formula & space group & system & theory & remark & result & lab value \\
\hline
InScYN$_{3}$ (010) & Imm2 & thickness t = 9.4 Å & HSE03 & - & theoretical direct gap E$_{g}$,dir 2.345 eV & - \\
wurtzite ZnO (10-10) & - & thickness t = 8.4 Å & GGA-PBE & - & theoretical direct gap E$_{g}$,dir 1.074 eV & bulk ZnO (P63mc): band gap = 3.2 eV (300 K) \\
B2CSe & R3m & P substituting for Se, 1 in 7 & RPBE & doubtful & total magnetic moment per cell 0.308 μ_B; highest spin magnetic moment among all atomic sites 0.029 μ_B & - \\
NbTaHfC$_{3}$ (110) & I4mm & thickness t = 6.8 Å & rSCAN & - & work function 3.42 eV & - \\
Mg$_{3}$BrCl$_{5}$ & - & two-dimensional crystal & PET-MAD-S 1.6 (machine-learned potential) & - & formation energy per atom -2.10 eV/atom & - \\
SrHfTe6 & Amm2 & sheet, 1 layer & PBE+D3(BJ) & - & mean density of states in a window of roughly ±0.2 eV centred on E$_{F}$ 0.345 states/eV per atom & - \\
Na3OCl & Pm-3m & S substituting for Cl, 1 in 8 & GGA-PBEsol & - & theoretical widest band gap in the vicinity of the Fermi level 2.205 eV; theoretical gap between the highest occupied and lowest unoccupied levels 0.000 eV & - \\
InGaSe2 & Cm & sheet, 2 layers & PBE+D3(BJ) & doubtful & E$_{vac}$ − E$_{CBM}$ 4.44 eV & - \\
CuLiBr$_{2}$ & P-4m2 & two-dimensional crystal, 2-layer-thick film & PBE+D3(BJ) & - & mean nearest-neighbour distance 2.481 angstrom; thickness t measured between outermost atomic centres 8.183 angstrom; mean spacing of neighbouring layers 5.320 angstrom & - \\
HfSi$_{2}$ & - & (110) slab, approximately 11 Å thick, with Nb on the outermost Hf sites & r2SCAN+D3(BJ)-ATM+SOC & - & work function 3.74 eV & - \\
H$_{4}$Pb$_{2}$CuO$_{4}$BrCl & P4mm & - & PBE+U & doubtful: it includes the strain energy of another functional's geometry & alloy formation enthalpy from the P4mm parent compounds H$_{4}$Pb$_{2}$CuO$_{4}$Cl$_{2}$ and H$_{4}$Pb$_{2}$CuO$_{4}$Br$_{2}$ 5.214 meV/atom & - \\
AlAg (10-11) & R-3m & thickness t = 5.1 Å & PBE+D3 & - & work function 4.36 eV & - \\
BaI$_{2}$ & P31m & V$_{\mathrm{Ba}}^{×}$ center (site 2 of 2), cell size N$_{atoms}$ = 27 & HSEsol & - & theoretical widest band gap in the vicinity of the Fermi level 3.921 eV; theoretical gap between the highest occupied and lowest unoccupied levels 0.114 eV; total magnetic moment per cell 2 μ_B; highest spin magnetic moment among all atomic sites 0.171 μ_B & - \\
Al$_{2}$InAs$_{3}$ (010) & Imm2 & thickness t = 18.7 Å & GGA-PBE & - & E$_{vac}$ − E$_{CBM}$ 4.25 eV & - \\
MnAs & Pnma & - & MACE-MPA-0 (machine-learned potential) & - & formation energy per atom -0.30 eV/atom & MnAs (hexagonal, P63/mmc): formation enthalpy = -57 kJ/mol (298 K) \\
Cu3AgBr4 & P-42m & under -2% of biaxial strain in the (001) plane (on the ordered crystal's own axes) & GFN1-xTB (tight binding) & - & theoretical widest band gap in the vicinity of the Fermi level 2.086 eV; theoretical gap between the highest occupied and lowest unoccupied levels 2.086 eV & - \\